Simulation summary

Compound & Symmetry & Functional & Result \\
\hline
Tl2CaMgBr6 & R-3 & r2SCAN+rVV10 & zz component of the Tl electric-field-gradient tensor in its principal axis system 6.66 ×10²¹ V/m²; (V$_{xx}$ − V$_{yy}$)/V$_{zz}$ at the Tl site 0.00; zz component of the Ca electric-field-gradient tensor in its principal axis system 0.73 ×10²¹ V/m²; (V$_{xx}$ − V$_{yy}$)/V$_{zz}$ at the Ca site 0.00; magnitude of C$_{Q}$(Ca) 0.725 MHz; Ca NQR frequency ν$_{NQR}$ (highest line) 0.155 MHz \\
La3Sn7 & Cmmm & r²SCAN & bare intraband plasma frequency ħω_p 3.58 eV; minimum unscreened plasma energy over polarizations 2.84 eV; lowest bulk plasmon energy 13.69 eV; plasmonic figure of merit −ε′/ε″ at 633 nm 0.22; solar absorptance α$_{s}$ (opaque) 34 %; visible transmittance T$_{vis}$ at a film thickness of 10 nm 22 % \\
PaPt6In & P4/mmm & r²SCAN & ⟨ε$_{2}$^inter⟩ (800–2500 nm) 27 \\
monoclinic Na$_{2}$USnTe$_{4}$ & P2/m & r2SCAN+rVV10 & mean atomic volume 32.1 Å³ per atom \\
orthorhombic C$_{2}$H$_{5}$O$_{5}$P & P2$_{1}$2$_{1}$2$_{1}$ & r2SCAN+rVV10 & effective mass of electrons along the crystallographic c axis 4.5 m_0; effective electron mass in the a direction 12 m_0; b-axis electron effective mass 26 m_0 \\
orthorhombic Hf$_{2}$TiNi$_{4}$Si$_{4}$ & Immm & r²SCAN & elastic constant C$_{11}$ 343 GPa; elastic constant C$_{12}$ 123 GPa; elastic constant C$_{13}$ 105 GPa; elastic constant C$_{22}$ 308 GPa; elastic constant C$_{23}$ 99.7 GPa; elastic constant C$_{33}$ 374 GPa \\
Zr4Cu2S & C2/m & r²SCAN & absorption cross section per unit volume of a small sphere in water from 400 to 700 nm 18 μm²/μm³; absorption cross section per unit volume of a small sphere in water from 700 to 1350 nm 5.6 μm²/μm³ \\
triclinic CuTi$_{3}$V$_{2}$(PO$_{4}$)$_{6}$ & P1 & r2SCAN+U & site-projected magnetic moment of Cu -0.74 μ_B \\